Mg3PAs (space group Pmm2, #25), -3% biaxial strain in the (010) plane
functional: DFT (PBEsol)
maximum distance from As to its first-shell neighbors: 2.686 Å
strain perpendicular to the (010) plane: 1.697 %

AlB2P3 (space group Fmm2, #42)
functional: PBE+rVV10L
remark: doubtful: it includes the strain energy of another functional's geometry
heat of formation: 0.14 eV/atom

GaAlN2 (space group P3m1), +1% biaxial strain in the (0001) plane
functional: PET-MAD-S 1.6 (machine-learned potential)
energy relative to the unstrained structure: 2.895 meV per atom
mean biaxial stress (tension positive): 4.190 GPa

Ti3Nb3Al2C4 (space group P3m1)
functional: DFT-LDA
electronic density of states near the Fermi level (within about 0.4 eV): 0.326 states/eV per atom